When the (10-10) surface of Ru7B3 (space group No. 186) (outermost layer Ru, subsurface 2 Ru) is calculated with r²SCAN, the direction-averaged surface stress (tensile positive) is 2.8 N/m.

When the (010) surface of Sr2InIrO6 (space group P21/c) (ending in O over O and SrO) is calculated with r²SCAN, the direction-averaged surface stress (tensile positive) is 0.0 N/m.